Calculated properties

| crystal | case | theory | remark | neutral Hf removal energy at frozen geometry [eV] |
|---|---|---|---|---|
| rearranged form of bare monoclinic HfO2(001), then modified (O replaced by 2 Cl: 2.8 per nm²) | recoil ejection of Hf from the surface, kick along the outward normal to the Hf atom, which has 4 Hf-O and 2 Hf-Cl bonds to the surface and lies 3.39 Å below the highest atom, 1.06 nm² cell at 0 K | DFT (r2SCAN) | not checked against measurements | 23.82 |